First-principles data

Formula & Case & Functional & Remark & Result \\
\hline
In-Ga-Zn oxide (amorphous, 1:2:1 metal atomic ratio) & H atom (neighbours Ga at 1.56 Å (which has 3 O); nearest O at 2.73 and 2.87 Å) at an O vacancy holding one H (charge 0; as H on metal; the missing O was bonded to 1 In and 2 Ga; nearest metals Ga at 1.8 Å, Ga at 2.3 Å, Ga at 3.1 Å, In at 3.4 Å and Ga at 3.5 Å) & r²SCAN & not checked against measurements; a learned potential made the glass; this form is never the stable one in HSE06 & isotropic ¹H hyperfine coupling 13.4 MHz; principal ¹H hyperfine value (smallest in size) 10.9 MHz; principal ¹H hyperfine value (middle in size) 11.2 MHz; principal ¹H hyperfine value (largest in size) 18.1 MHz \\
amorphous In-Zn-O with In:Zn = 5:1 & H that isn't a hydroxyl's at an O vacancy holding one H (charge 0; with one electron trapped on metals) & LAK on r2SCAN geometries & not checked against measurements; a learned potential made the glass; such forms are almost never the stable ones; most sites may ionize in a larger cell; some sites ionize in HSE06; some sites have a separate and much higher structure than the next lower charge's & isotropic ¹H hyperfine coupling (mean over 7 sites) 47 MHz; isotropic ¹H hyperfine coupling (lowest of 7 sites) 15 MHz; isotropic ¹H hyperfine coupling (highest of 7 sites) 80 MHz; scatter (1σ) of the isotropic ¹H hyperfine coupling (over 7 sites) 26 MHz \\